First-principles data

substitutional F at the O site in amorphous InGaZnO4, Fermi level at the conduction band edge, reference states ½F2 and ½O2, oxygen site with original nearest neighbors Ga (1.91 Å) and In (2.14, 2.26, 2.33 Å); HSE06 (remark: a learned potential made the glass; not checked against measurements; one site in one model); defect formation energy, q = +1 -0.89 eV; defect formation energy, q = -1 1.36 eV
CCHCHCHC(C)CHC adsorbed on Ru(0001) with an O precoverage of 3.9 nm⁻², supercell area of 1.02 nm²; RPBE//rev-vdW-DF2 (remark: the same calculation in rev-vdW-DF2 missed its lab check on clean surfaces); energy of formation from CH4(g) and H2(g) 11.06 eV; shift in adsorption energy vs. the clean surface (positive if weaker) 1.01 eV
cyclo[CH(O)CHCHCHCH] adsorbed on Mo(111); RPBE//rev-vdW-DF2 (remark: the same calculation in rev-vdW-DF2 missed its lab check); formation energy relative to H2O(g), CH4(g) and H2(g) 5.73 eV
SiH3 adsorbed on Rh(111) with an Cl precoverage of 7.0 nm⁻², supercell area of 1.01 nm²; optB88-vdW//rev-vdW-DF2 (remark: the same calculation in rev-vdW-DF2 missed its lab check on clean surfaces; an adsorbed state may be short-lived); energy of formation from SiH4(g) and H2(g) -0.83 eV